Calculated properties

the mean of r2SCAN and BEEF-vdW predicts that the oxygen adlayer formed by exposing Ru(0001) to 3 langmuirs of O₂ at 400 K has an adsorption energy of the last O atoms of -2.85 eV and a mean O adsorption energy of -2.84 eV.
the mean of r2SCAN and BEEF-vdW predicts that the oxygen adlayer formed by exposing Rh(111) to 1000 langmuirs of O₂ at 250 K has an adsorption energy of the last O atoms of -1.39 eV and a mean O adsorption energy of -1.69 eV.
the mean of r2SCAN and BEEF-vdW gives the oxygen adlayer formed by exposing Pt(111) to 1000 langmuirs of O₂ at 350 K (remark: a saddle wasn't confirmed) an adsorption energy of the last O atoms of -1.08 eV and a mean O adsorption energy of -1.07 eV.
BEEF-vdW (VASP) gives O_ads on Ir(111) covered with one monolayer of Pt and then dosed with 100 L of O₂ at 300 K an adsorption energy of the last O atoms of -0.546 eV and a mean O adsorption energy of -0.474 eV.
the mean of r2SCAN and BEEF-vdW gives the oxygen adlayer formed by exposing W(110) to 30 langmuirs of O₂ at 400 K an adsorption energy of the last O atoms of -3.76 eV and a mean O adsorption energy of -3.95 eV.
the mean of r2SCAN and BEEF-vdW gives oxygen on a monolayer of Pt on Ru(0001), after 3 L of O2 at 350 K an adsorption energy of the last O atoms of -0.368 eV and a mean O adsorption energy of -0.309 eV.
PET-MAD (a learned potential) predicts that oxygen on Pd(111), after 1 L of O2 at 700 K has an adsorption energy of the last O atoms of -2.23 eV and a mean O adsorption energy of -2.21 eV.